First-principles data

Ba3Pd8In (R3m, rhombohedral) was studied in DFT (r2SCAN), where its 5d-projected local density of states at the Fermi level per eV per barium atom equals 0.12, its 4d-projected local density of states at the Fermi level per eV per palladium atom equals 0.48, its 5s-projected local density of states at the Fermi level per eV per indium atom equals 0.057 and its 5p-projected local density of states at the Fermi level per eV per indium atom equals 0.083. Y3Ni3Ga8 (C2/m, monoclinic) was studied in DFT (r2SCAN), where its 4d-projected local density of states at the Fermi level per eV per yttrium atom equals 0.51, its 3d-projected local density of states at the Fermi level per eV per nickel atom equals 0.44, its 4s-projected local density of states at the Fermi level per eV per gallium atom equals 0.032 and its 4p-projected local density of states at the Fermi level per eV per gallium atom equals 0.22. Within DFT (r2SCAN), LaIrPdGa2 (P4/nmm, tetragonal) is found to have a 5d-projected local density of states at the Fermi level per eV per lanthanum atom of 0.99, a 4f-projected local density of states at the Fermi level per eV per lanthanum atom of 0.12, a 5d-projected local density of states at the Fermi level per eV per iridium atom of 0.61, a 4d-projected local density of states at the Fermi level per eV per palladium atom of 0.35, a 4s-projected local density of states at the Fermi level per eV per gallium atom of 0.068 and a 4p-projected local density of states at the Fermi level per eV per gallium atom of 0.66. Within r2SCAN+rVV10, Ta2NbSe2S4 (P3m1, trigonal) is found to have a 5d-projected local density of states at the Fermi level per eV per tantalum atom of 1.17, a 4d-projected local density of states at the Fermi level per eV per niobium atom of 0.40, a 4p-projected local density of states at the Fermi level per eV per selenium atom of 0.081 and a 3p-projected local density of states at the Fermi level per eV per sulfur atom of 0.15. Sr2CaPdPt6B2 (R-3m, rhombohedral) was studied in DFT (r2SCAN), where its 4d-projected local density of states at the Fermi level per eV per strontium atom equals 0.18, its 3d-projected local density of states at the Fermi level per eV per calcium atom equals 0.064, its 4d-projected local density of states at the Fermi level per eV per palladium atom equals 0.14, its 5d-projected local density of states at the Fermi level per eV per platinum atom equals 0.11 and its 2p-projected local density of states at the Fermi level per eV per boron atom equals 0.16. LaPd3B (P4mm, tetragonal) was studied in DFT (r2SCAN), where its 5d-projected local density of states at the Fermi level per eV per lanthanum atom equals 0.27, its 4f-projected local density of states at the Fermi level per eV per lanthanum atom equals 0.033, its 4d-projected local density of states at the Fermi level per eV per palladium atom equals 0.091 and its 2p-projected local density of states at the Fermi level per eV per boron atom equals 0.21. Y6Ge2Se3S (C2/m) was studied in DFT (r2SCAN), where its 4d-projected local density of states at the Fermi level per eV per yttrium atom equals 0.44, its 4s-projected local density of states at the Fermi level per eV per germanium atom equals 0.002, its 4p-projected local density of states at the Fermi level per eV per germanium atom equals 0.10, its 4p-projected local density of states at the Fermi level per eV per selenium atom equals 0.058 and its 3p-projected local density of states at the Fermi level per eV per sulfur atom equals 0.045. Within DFT (r2SCAN), MnRhPdIn (I-4m2, tetragonal) is found to have a 3d-projected local density of states at the Fermi level per eV per manganese atom of 0.085, a 4d-projected local density of states at the Fermi level per eV per rhodium atom of 0.17, a 4d-projected local density of states at the Fermi level per eV per palladium atom of 0.074, a 5s-projected local density of states at the Fermi level per eV per indium atom of 0.013 and a 5p-projected local density of states at the Fermi level per eV per indium atom of 0.21. Within DFT (r2SCAN), SrNi2In5 (Immm) is found to have a 4d-projected local density of states at the Fermi level per eV per strontium atom of 0.23, a 3d-projected local density of states at the Fermi level per eV per nickel atom of 0.36, a 5s-projected local density of states at the Fermi level per eV per indium atom of 0.036 and a 5p-projected local density of states at the Fermi level per eV per indium atom of 0.22. Hf2AuZn6 (P-3m1, trigonal) was studied in DFT (r2SCAN), where its 5d-projected local density of states at the Fermi level per eV per hafnium atom equals 1.45, its 5d-projected local density of states at the Fermi level per eV per gold atom equals 0.18 and its 3d-projected local density of states at the Fermi level per eV per zinc atom equals 0.014. Within DFT (r2SCAN), LaRuZn2 (P21/m, monoclinic) is found to have a 5d-projected local density of states at the Fermi level per eV per lanthanum atom of 0.67, a 4f-projected local density of states at the Fermi level per eV per lanthanum atom of 0.12, a 4d-projected local density of states at the Fermi level per eV per ruthenium atom of 0.90 and a 3d-projected local density of states at the Fermi level per eV per zinc atom of 0.013. Within DFT (r2SCAN), Mg16PtZn12 (Cm, monoclinic) is found to have a 5d-projected local density of states at the Fermi level per eV per platinum atom of 0.13 and a 3d-projected local density of states at the Fermi level per eV per zinc atom of 0.005. Within DFT (r2SCAN), Ag3Zn4 (Immm, orthorhombic) is found to have a 4d-projected local density of states at the Fermi level per eV per silver atom of 0.033 and a 3d-projected local density of states at the Fermi level per eV per zinc atom of 0.004. L12 erbium trialuminide was studied in DFT (r2SCAN), where its 5d-projected local density of states at the Fermi level per eV per erbium atom equals 0.42 and its 3p-projected local density of states at the Fermi level per eV per aluminum atom equals 0.17. Hf3IrCu2 (P-3m1, trigonal) was studied in DFT (r2SCAN), where its 5d-projected local density of states at the Fermi level per eV per hafnium atom equals 1.02, its 5d-projected local density of states at the Fermi level per eV per iridium atom equals 0.13 and its 3d-projected local density of states at the Fermi level per eV per copper atom equals 0.20. Ca3Mg (Pm-3m, cubic) was studied in DFT (r2SCAN), where its 3d-projected local density of states at the Fermi level per eV per calcium atom equals 0.98.